Calculated properties

- hexagonal Zr(0001)/cubic FeCo(110): r2SCAN+rVV10 separation work 4.34 J m⁻², shortest interatomic distance across the interface 2.49 angstrom, contact potential difference Φ(Zr) − Φ(FeCo) -0.634 eV
- hexagonal WC(10-11)/NaCl-type InTe(111): r2SCAN+rVV10 separation work 2.04 J m⁻², shortest interatomic distance across the interface 2.77 angstrom, contact potential difference Φ(WC) − Φ(InTe) 0.192 eV
- Cmce Ga(100) on Pnma GeSe(100): r2SCAN+rVV10 (remark: this method failed a lab check: work of separation) separation work 0.553 J m⁻²
- cubic ZrRu(100)/wurtz-stannite Cu2MgSiSe4(010): r2SCAN+rVV10 (remark: this method failed a lab check: work of separation) separation work 2.14 J m⁻²
- orthorhombic Sb2Se3(101)/rhombohedral BaTiO3(11-20), fit 2: r2SCAN+rVV10 separation work 0.498 J m⁻², shortest interatomic distance across the interface 2.14 angstrom, interfacial dipole 1.11 eV
- R-3m GeSb2Te4(0001) on I-42d AgGaTe2(101): r2SCAN+rVV10 separation work 0.237 J m⁻², shortest interatomic distance across the interface 2.90 angstrom, interfacial dipole -0.187 eV
- C49 ZrSi2(021)/cubic TmAu(110): r2SCAN+rVV10 separation work 2.36 J m⁻², shortest interatomic distance across the interface 2.45 angstrom, contact potential difference Φ(ZrSi2) − Φ(TmAu) 1.28 eV
- 2L-ZrSiTe: r2SCAN+rVV10 (remark: this method failed a lab check: work of separation) interfacial work of separation 0.456 J m⁻²
- tetragonal MoB(001)/cubic SiGe(110), fit 2: r2SCAN+rVV10 (remark: this method failed a lab check: work of separation) separation work 2.57 J m⁻²
- Fm-3m Pt(111) on P-3m1 SnSe2(0001): r2SCAN+rVV10 (remark: this method failed a lab check: work of separation) separation work 1.62 J m⁻²
- tetragonal Na2HgO2(001)/tetragonal K2HgO2(001): r2SCAN+rVV10 separation work 0.383 J m⁻², shortest interatomic distance across the interface 2.32 angstrom, interfacial dipole 0.991 eV
- trigonal Si3N4(10-10)/cubic La2O3(110): r2SCAN+rVV10 separation work 2.33 J m⁻², shortest interatomic distance across the interface 1.62 angstrom, interfacial dipole 3.16 eV
- tetragonal Hf2Si(101)/tetragonal Hf2Ge(101): r2SCAN+rVV10 separation work 4.92 J m⁻², shortest interatomic distance across the interface 2.61 angstrom, contact potential difference Φ(Hf2Si) − Φ(Hf2Ge) -0.0581 eV
- tetragonal Bi2OS2(001)/cubic Ge(110), fit 2: r2SCAN+rVV10 separation work 0.703 J m⁻², shortest interatomic distance across the interface 2.32 angstrom, interfacial dipole -0.346 eV
- β-Ta2N(0001)/cubic MgPd(110), fit 4: r2SCAN+rVV10 separation work 3.51 J m⁻², shortest interatomic distance across the interface 2.57 angstrom, contact potential difference Φ(Ta2N) − Φ(MgPd) 0.952 eV
- cubic Ta3Al2C(100)/D019 Ti3Al(0001): r2SCAN+rVV10 separation work 4.40 J m⁻², shortest interatomic distance across the interface 2.04 angstrom, contact potential difference Φ(Ta3Al2C) − Φ(Ti3Al) -0.110 eV
- tetragonal TaTe4(110)/fcc Cu(111), fit 2: r2SCAN+rVV10 separation work 1.12 J m⁻², shortest interatomic distance across the interface 2.48 angstrom, contact potential difference Φ(TaTe4) − Φ(Cu) -0.931 eV
- Si-terminated Ti3SiC2(0001) covered by W(110): r2SCAN+rVV10 ideal work of separation (W_sep) 4.77 J m⁻², W_ad (capped at 2γ_metal) 4.77 J m⁻², Young's contact angle 77.3 deg, interfacial distance 2.04 angstrom
- Ti2N(101) covered by NiAl(110): r2SCAN+rVV10 ideal work of separation (W_sep) 2.69 J m⁻², W_ad (capped at 2γ_metal) 2.69 J m⁻², Young's contact angle 69.6 deg, interfacial distance 2.15 angstrom
- P-3m1 HfTe2(0001) on P-3m1 SrZn2P2(0001): r2SCAN+rVV10 (remark: this method failed a lab check: work of separation) separation work 0.538 J m⁻²
- cubic ZrO2(111)/rhombohedral MoS2(0001): r2SCAN+rVV10 separation work 0.367 J m⁻², shortest interatomic distance across the interface 3.05 angstrom, interfacial dipole 0.00491 eV
- LaAlO3(10−14) covered by CoAl(110): r2SCAN+rVV10 (remark: this method failed a lab check: a work of adhesion's change between two substrates) ideal work of separation (W_sep) 1.41 J m⁻², W_ad (capped at 2γ_metal) 1.41 J m⁻², Young's contact angle 118 deg
- polar orthorhombic ZrO2(110)/cubic Cs2PtCl6(110), fit 2: r2SCAN+rVV10 separation work 0.410 J m⁻², shortest interatomic distance across the interface 2.67 angstrom, interfacial dipole -0.115 eV
- ZnF2(110) covered by Bi(0001): r2SCAN+rVV10 (remark: this method failed a lab check: a work of adhesion's change between two substrates) ideal work of separation (W_sep) 0.340 J m⁻², W_ad (capped at 2γ_metal) 0.340 J m⁻², Young's contact angle 84.6 deg